DFT results

When the Ti_B defect in cubic BAs (charge -1, 2 unpaired electrons, Ti relaxed off the site, like an interstitial beside a vacancy) is calculated with hybrid DFT (HSE06) (remark: from a small supercell, whose images affect the defect strongly), the on-site IFC of Ti (softest axis) is 16.6 eV/Å², the middle eigenvalue of the on-site force-constant matrix of Ti is 20.4 eV/Å² and the Ti self-force constant along the stiffest principal axis is 20.4 eV/Å².